According to MACE-MPA-0 (machine-learned potential), CsAuO (Cmcm) (remark: doubtful: it relaxed to a cell whose proportions differ from the given one's by over 8%) has a formation energy of -0.90 eV/atom.

According to SevenNet-l3i5 (machine-learned potential), ordered W0.75Mo0.25O3 (No. 75) has a lowest optical phonon at the zone centre (negative if imaginary) of -95.69 cm⁻¹.

According to DFT (PBEsol), Y2Sc2GaN5 (No. 160) has a hole mass (harmonic mean over directions) of 0.573 m_e.

According to r2SCAN meta-GGA, Nb4BCS2 (No. 164) (remark: doubtful: it includes the strain energy of another functional's geometry) has a formation energy of -0.92 eV/atom.